With RPBE, we obtain for a Ca<sub>4</sub>PtCu<sub>3</sub>(001) slab [Pmm2, #25] an oxygen adsorption energy calculated with the RPBE functional of -1.11 eV, a CO adsorption energy (RPBE) of -0.68 eV and a ΔE(*O) − ΔE(*CO) (GGA-RPBE) of -0.43 eV.
Calculations on a TiFe<sub>7</sub>(110) slab [Im-3m, #229] with RPBE yield an oxygen adsorption energy calculated with the RPBE functional of -1.33 eV, a carbon adsorption energy calculated with the RPBE functional of 0.93 eV and a ΔE_C* − ΔE_O* (RPBE) of 2.261 eV.
With RPBE, we obtain for an orthorhombic WB(111) slab (slab: large) an oxygen adsorption energy calculated with the RPBE functional of -0.595 eV.
With RPBE, we obtain for a (10-1)-oriented surface of dolerophanite (Cu<sub>2</sub>O(SO<sub>4</sub>)) (remark: relaxed again to a c axis 7% longer than its try's) an oxygen adsorption energy calculated with the RPBE functional of 3.10 eV.
With RPBE, we obtain for a Pd<sub>5</sub>SnSe<sub>2</sub>(001) slab [I4/mmm, #139] an oxygen adsorption energy calculated with the RPBE functional of 2.59 eV, an OH adsorption energy (RPBE) of 1.63 eV and a ΔE(*O) − ΔE(*OH) (GGA-RPBE) of 0.96 eV.
Calculations on a Mg<sub>2</sub>Rh<sub>3</sub>Al(010) slab [Cmmm, #65] with RPBE yield an oxygen adsorption energy calculated with the RPBE functional of -0.05 eV, a CO adsorption energy (RPBE) of -1.85 eV and a ΔE(*O) − ΔE(*CO) (GGA-RPBE) of 1.797 eV.
Calculations on a MnPd<sub>2</sub>Cu<sub>5</sub>(201) slab [Pbam, #55] with RPBE yield an oxygen adsorption energy calculated with the RPBE functional of 0.193 eV, an OOH adsorption energy (RPBE) of 3.32 eV and a ΔE(*O) − ΔE(*OOH) (GGA-RPBE) of -3.13 eV.
Calculations on the (001) surface of Ca2CuAg [Amm2] with RPBE yield an oxygen adsorption energy calculated with the RPBE functional of -1.30 eV.